Computed values

According to rev-vdW-DF2, iron rhodium cobalt silicide (FeRhCoSi) (#216) ([001] axis strained uniaxially by +1%) has a net magnetic moment μ of 1.17 μ_B/atom.
At the GGA-PBEsol level, AlIn3N2PAs (P1) (remark: without LO-TO splitting) shows a highest phonon wavenumber at q = 0 (without LO–TO splitting) of 644 cm^-1.
According to MACE-MPA-0 (machine-learned potential), InGa$_2$N$_2$As (#44) (under biaxial strain of +1.5% in the (001) plane) (remark: doubtful: it relaxed to a cell whose proportions differ from the given one's by over 8%) has a ΔE vs. the undeformed cell of 1.745 meV per atom and a direction-averaged in-plane stress σ$_{ip}$ (positive for tension) of 1.136 GPa.
At the HSE level, YNi$_3$Cu$_2$ intermetallic (#191) (under biaxial strain of -0.75% in the (0001) plane) shows a lowest ω$_{opt}$(Γ) (< 0 if imaginary) of 41.98 cm^-1.
At the r²SCAN level, gold mercury gallium sulfide (AuHg$_2$GaS$_4$) (#121) shows a calculated density of 7.024 g/cm³, an average distance from each atom to its closest neighbor of 2.392 Å, a unit-cell edge length a of 5.766 Å, a unit-cell edge length c of 11.32 Å and an avg. NN distance at the Au site (4 neighbors) of 2.520 Å.
According to GGA-PBEsol, Li$_6$PO$_5$Cl (#216) has a formation energy of -2.23 eV/atom.
At the GGA-PBEsol level, ordered Sn$_{0.4}$Si$_{0.1}$Ge$_{0.5}$ (#44) (under biaxial strain of -3% in the (010) plane) shows an average DOS within approximately ±0.2 eV of the Fermi level of 0.110 states/eV per atom, a ΔE vs. the undeformed cell of 15.30 meV per atom and a direction-averaged in-plane stress σ$_{ip}$ (positive for tension) of -3.011 GPa.
According to r²SCAN, Zn₂Hg₂SSeTe₂ (Fmm2) (remark: doubtful: the gap is so narrow that the bands may be inverted) has a conduction-band effective mass of 0.04 mₑ.
At the HSE level, LaPtGe$_2$Si (#107) shows a calculated band-gap energy of 0.00 eV.
At the r2SCAN+D3(BJ)-ATM level, calcium magnesium vanadium iodide (CaMgVI$_6$) (#149) shows a formation energy of -1.54 eV/atom.
At the GGA-PBEsol level, ordered WSi$_{0.5}$Ge$_{0.5}$ (#65) shows a formation energy of 0.27 eV/atom.
At the BLYP level, gold oxide (AuO) (#131) (remark: without LO-TO splitting) shows a highest phonon wavenumber at q = 0 (without LO–TO splitting) of 386 cm^-1.